Computed values

At the HSE06 level, Cd4Al6O12Se (I-43m) shows a calculated least direct gap of 4.11 eV and a calculated band gap with spin-orbit coupling of 4.04 eV.

According to r²SCAN, ScMgNiRh (P4mm) has a colour CIELAB (L*) of 77, a colour CIELAB (a*) of 4, a colour CIELAB (b*) of 14 and a colour CIELAB (C*) of 15.